- tetragonal Ir$_2$NiTa (I$\bar{4}$m2, no. 119): hybrid DFT (HSE06) formation energy -0.47 eV per atom
- trigonal TaV$_2$ (P$\bar{3}$m1, no. 164), cell parameters taken from V$_2$W: hybrid DFT (HSE06) calculated band gap 0.00 eV [experiment: unstrained TaV2 (C-15, Fd-3m): band gap = 0 eV (a metal, no gap)]